Task: estimate the PBE result for a 2D slab of Sn<sub>3</sub>S<sub>5</sub>Se (remark: doubtful).
Answer: ionization energy 6.33 eV

Task: estimate the PBEsol result for a sheet of GeBiSbTe4 (εyy = +2%, other strain components zero, y in-plane and ⊥ shortest lattice vector) (remark: doubtful).
Answer: ionization energy 5.31 eV

Q: What does PBE give for a 2D slab of Mg<sub>2</sub>SnSe<sub>6</sub>S (remark: doubtful)?
A: The ionization energy is 6.20 eV.

Q: What does r²SCAN give for a sheet of Cu2ReBr6?
A: The ionization energy is 5.88 eV.